Computed values

When Al3B2As5 [R3m] (on the lattice of Ga3B2As5) is calculated with DFT-r2SCAN, the theoretical smallest direct gap is 0.751 eV.
When PtTiBa₂O₆ [Fm3̄m, #225] is calculated with WC, the theoretical smallest direct gap is 0.910 eV.
We ran DFT-HSE06 on Ca₂RbCsAsSb [P4mm, #99] and found that its theoretical smallest direct gap is 2.208 eV.
When tetragonal BaO2 [I4/mmm] (-3% uniaxial strain along [100], other dimensions held) is calculated with DFT-HSE06, the theoretical smallest direct gap is 3.926 eV.
We ran r²SCAN+D3(BJ)-ATM on GaCu₂ScO₄ [P3̄m1, #164] and found that its theoretical smallest direct gap is 2.102 eV.
We ran DFT-HSE06 on SnGe₃Si₆ [I4̄m2, #119] and found that its theoretical smallest direct gap is 0.827 eV.
We ran DFT-HSE06 on HgGeS [P3m1, #156] (+2.4% biaxial strain in the (0001) plane) and found that its theoretical smallest direct gap is 1.823 eV.
When CGe₂Si₅ [I4̄2m, #121] (+2.25% shear strain between [110] and [001]) is calculated with DFT-HSE06, the theoretical smallest direct gap is 0.816 eV, the energy relative to the unstrained cell is 2.725 meV/atom and the shear stress is 2.202 GPa.
We ran TM on GaB2P3 [P3m1] (+1.6% biaxial strain in the (0001) plane, other dimensions held) and found that its theoretical smallest direct gap is 1.217 eV.
When MgRbAs [P4/nmm, #129] is calculated with CAM-B3LYP, the theoretical smallest direct gap is 4.365 eV.
When GaIn₃P₃Sb [R3m, #160] (-3% uniaxial strain along [1-100]) is calculated with r²SCAN+SOC, the theoretical smallest direct gap is 0.195 eV.
We ran DFT-PBEsol on Sb₃GaS₃Se₃ [R3, #146] and found that its theoretical smallest direct gap is 1.086 eV.
We ran B3LYP on BiSb₃O₈ [C2, #5] (+3% biaxial strain in the (001) plane, other dimensions held) and found that its theoretical smallest direct gap is 3.959 eV.
When MgS [P4₂/mnm, #136] (-1% biaxial strain in the (110) plane) is calculated with DFT-PBEsol, the theoretical smallest direct gap is 3.346 eV.
We ran DFT-HSE06 on Li2Sr2PAs [P-6m2] (on the lattice of Li2Ba2PAs) and found that its theoretical smallest direct gap is 1.437 eV.
When 8H-ZnS is calculated with DFT-HSE06, the theoretical smallest direct gap is 3.308 eV. In the lab, ZnS (P63mc) shows a band gap of 3.83 eV (8H).
When Zn₃PbSe₂Te₂ [Cm, #8] (on the lattice of CdZn3Se2Te2) is calculated with DFT-HSE06, the theoretical smallest direct gap is 1.676 eV.
When Rb₂SeCl₄IBr [I4mm, #107] (+2.4% biaxial strain in the (110) plane) is calculated with DFT-HSE06, the theoretical smallest direct gap is 2.874 eV.
When LiCsI₂ [P4/nmm, #129] (+1.5% uniaxial strain along [001]) is calculated with GW (G0W0@r²SCAN), the theoretical smallest direct gap is 6.059 eV.
When GaInNa₂Te₄ [I4̄2m, #121] is calculated with DFT-HSE06, the theoretical smallest direct gap is 1.361 eV.
When HgCu₂GeS₂Te₂ [C2, #5] (+1% biaxial strain in the (010) plane) is calculated with DFT-HSE06, the theoretical smallest direct gap is 0.734 eV, the energy relative to the unstrained cell is 1.009 meV/atom and the mean in-plane stress, positive in tension is 0.669 GPa.
When InZn₂AgSe₄ [I4̄2m, #121] (-1.5% biaxial strain in the (001) plane) is calculated with SCAN0, the theoretical smallest direct gap is 2.397 eV, the energy relative to the unstrained cell is 2.272 meV/atom and the mean in-plane stress, positive in tension is -0.954 GPa.
We ran DD-PBE0 on RuMg₂H₆ [Fm3̄m, #225] and found that its theoretical smallest direct gap is 4.914 eV.
When Ti₂Se₃ [R3̄c, #167] is calculated with HISS (remark: doubtful), the theoretical smallest direct gap is 1.595 eV.